First-principles data

formula; system; theory; remark; activation energy for motion of an equal area of pristine domain wall [eV]
La in place of Hf paired with a vacancy of O at the 180° domain wall on (010) in polar orthorhombic (Pca21) HfO2; with the tetragonal pattern kept and the polar layers in register, charge +1, defect at (0, 0, 0) and (0.25, -0.25, 0.25) of the non-polar parent's cell, 3-fold O site, one defect per 53 Å² of wall, wall moving with oxygen staying in its cation tetrahedron; LDA on r²SCAN+rVV10 geometries; not checked against measurements; 0.191
paired Y_Hf and V_O at the 180° DW on (110) in o-HfO₂ (Pca2_1); with the tetragonal pattern reversed and the polar layers in register, charge +1, defect at (0, 0, 0) and (0.25, -0.25, 0.25) of the non-polar parent's cell, 3-fold O site, one defect per 73 Å² of wall, wall moving with oxygen crossing the cation plane; PBEsol on r²SCAN+rVV10 geometries; "not checked against measurements; depends on the cell's width"; 0.276